According to PET-OMat-S (machine-learned potential), trigonal Ga$_{2}$Al$_{4}$As$_{3}$N$_{3}$ (P3m1, #156) has an isotropic shear modulus μ (Hill approximation) of 21.73 GPa, a Hill Young's modulus E$_{H}$ of 60.35 GPa, a c$_{11}$ of 120.6 GPa, a c$_{12}$ of 58.34 GPa, a c$_{13}$ of 71.55 GPa and a c$_{33}$ of 198.4 GPa.
At the PET-OMAD-S (machine-learned potential) level, tetragonal Zn$_{2}$PbTe$_{4}$ (I$\bar{4}$2m, #121) shows an isotropic shear modulus μ (Hill approximation) of 15.16 GPa, a Hill Young's modulus E$_{H}$ of 39.59 GPa, a c$_{11}$ of 54.83 GPa, a c$_{12}$ of 35.22 GPa, a c$_{13}$ of 26.75 GPa and a c$_{33}$ of 34.49 GPa.
At the MACE-MPA-0 (machine-learned potential) level, tetragonal GdCdAsO (P4/nmm, #129) shows an isotropic shear modulus μ (Hill approximation) of 22.95 GPa, a Hill Young's modulus E$_{H}$ of 62.72 GPa, a c$_{11}$ of 140.2 GPa, a c$_{12}$ of 63.41 GPa, a c$_{13}$ of 51.67 GPa and a c$_{33}$ of 103.5 GPa.
At the EAM (force field) level, monoclinic TiWAl$_{6}$ (C2/m, #12) (remark: doubtful: it relaxed to a cell whose proportions differ from the given one's by over 8%) shows an isotropic shear modulus μ (Hill approximation) of 25.60 GPa, a Hill Young's modulus E$_{H}$ of 69.53 GPa, a Hill-averaged Poisson ratio of 0.358, a longitudinal wave speed c$_{L}$ in a polycrystal of 4.879 km s⁻¹, an aggregate shear-wave velocity V$_{S}$ of 2.296 km s⁻¹ and a θ$_{D}$ from the mean sound velocity of 300.3 K.